Computed values

crystal, symmetry, system, functional, remark, result, experiment
YCo3, R-3m, -, SCAN, -, magnetic moment 0.97 μB per atom, "saturation moment per atom = 0.38 μB (crystalline, average Co moment)"
La2Ni4ZnAl3, P-4m2, -, vdW-DF, -, density of states within about 0.2 eV of the Fermi level 0.786 states/eV per atom, -
ScC2 (scandium carbide), "C2/m, monoclinic", -, PBEsol, -, density 3.517 g/cm³; mean distance to the nearest neighbour 1.619 Å; lattice constant a 4.759 Å; lattice constant b 4.675 Å; lattice constant c 5.916 Å; β of the conventional cell 98.24 °, -
Mn5InAl4 intermetallic, "P4/mmm, tetragonal", -, MACE-MPA-0 (machine-learned potential), -, shear modulus (Hill average) 63.97 GPa; Young's modulus (Hill average) 163.8 GPa; elastic constant C11 203.4 GPa; elastic constant C12 72.16 GPa; elastic constant C13 104.4 GPa; elastic constant C33 150.2 GPa, -
Kr, Fm-3m, -, PET-OMat-S+D3(BJ) (machine-learned potential), -, bulk modulus 4 GPa, "Kr (fcc, Fm-3m): bulk modulus = 3.5 GPa (low temperature)"
CdZnCu2Pt4Sc8, "P2/m, monoclinic", -1.6% isotropic strain within the (001) plane, optPBE-vdW, -, density of states within about 0.4 eV of the Fermi level 0.678 states/eV per atom, -
Mn3N2 (manganese nitride), "I4/mmm, tetragonal", -, PBEsol, -, volume 9.3 Å³ per atom, -
PbTi3O7 (lead titanium oxide), "P21/m, monoclinic", -3% [100] uniaxial strain, HSEsol, -, calculated smallest direct gap 3.577 eV, -
Cd5S3Te2, "Imm2, orthorhombic", "under biaxial strain of +1.5% in the (010) plane, other dimensions fixed", Stillinger-Weber (force field), -, "energy relative to the unstrained cell 4.697 meV/atom; mean in-plane stress, positive in tension 1.738 GPa", -
Ba2ZnAl intermetallic, "Imm2, orthorhombic", "under biaxial strain of -2.25% in the (100) plane, other dimensions fixed", PBEsol, -, calculated band gap 0.00 eV, -
Ga5Al3As8, R3m, R3m order with 12% unlike pairs, GFN1-xTB (tight binding), doubtful: it includes the strain energy of another functional's geometry, energy relative to the R3m order with 38% unlike pairs 12.78 meV/atom, -
PuB12 (plutonium boride), "Fm-3m, cubic", -, PBEsol+D3(BJ)-ATM, -, density of states within about 0.4 eV of the Fermi level 0.245 states/eV per atom; spin polarisation near the Fermi level 25.57 %; largest spin moment on one atom 3.949 μB, -
GeBi2S2Te2, Pmm2, at 2 GPa, optB88-vdW, -, volume 30.0 Å³ per atom, -
Hf2SiGeO8, "Cmmm, orthorhombic", -, HSE06, -, calculated smallest direct gap 3.355 eV; hole mass (harmonic mean over directions) 1.629 m_e, -
PdFe5B2 (palladium iron boride), "Immm, orthorhombic", -, HSE06, doubtful: it relaxed to a cell whose proportions differ from the given one's by over 8%, formation energy 0.01 eV per atom, -
scheelite-type SrMoO4, I41/a, -, HSE06, -, electron effective mass 2.35 electron masses, -
Zr2NbCo2 intermetallic, "Immm, orthorhombic", -, PBEsol, -, volume 16.4 Å³ per atom, -
V2MoTe6 (vanadium molybdenum telluride), "C2/m, monoclinic", +1.5% [100] uniaxial strain, rVV10, -, volume 26.3 Å³ per atom, -
cubic NiLaO3, -, -, HSE06, -, calculated band gap 0.00 eV, "NiLaO3 (phase not stated): band gap = 0 eV (metallic, no gap)"
Zr3Co2PdAl3 intermetallic, "P-62m, hexagonal", -, LDA, -, density of states within about 0.2 eV of the Fermi level 0.561 states/eV per atom, -
VFe5Al2 intermetallic, "R-3m, rhombohedral", -, HISS, -, calculated band gap 0.00 eV, -
Mg3Y3PtCu2 intermetallic, "P-62m, hexagonal", at 2 GPa, LDA, -, density of states within about 0.2 eV of the Fermi level 0.965 states/eV per atom, -
MnIrCoAl intermetallic, "P4/nmm, tetragonal", -, LDA, -, magnetic moment 1.03 μB per atom, -
Ba2SnTe3 (barium tin telluride), "C2/c, monoclinic", -0.75% isotropic strain within the (001) plane, r²SCAN, doubtful: two programs disagree under PBEsol, hole mass (harmonic mean over directions) 1.096 m_e, -